{"formula": "Zr6O11", "sg": "Pmm2", "xc": "DFT (r2SCAN)", "density ρ [g cm⁻³]": 5.95, "energy relative to competing phases [meV per atom]": 82, "cohesive energy (E_coh) [eV atom⁻¹]": 7.41}
{"formula": "TiSn3O8", "sg": "Pmm2", "xc": "DFT (r2SCAN)", "density ρ [g cm⁻³]": 6.27, "energy relative to competing phases [meV per atom]": 21, "cohesive energy (E_coh) [eV atom⁻¹]": 5.31}
{"formula": "ZnAuF7", "sg": "Imma", "xc": "r2SCAN+rVV10", "density ρ [g cm⁻³]": 5.14, "energy relative to competing phases [meV per atom]": 23, "cohesive energy (E_coh) [eV atom⁻¹]": 2.80}
{"formula": "Ca2Y2HfSi3O13", "sg": "P-1", "xc": "r2SCAN+rVV10", "density ρ [g cm⁻³]": 4.76, "energy relative to competing phases [meV per atom]": 36, "cohesive energy (E_coh) [eV atom⁻¹]": 6.92}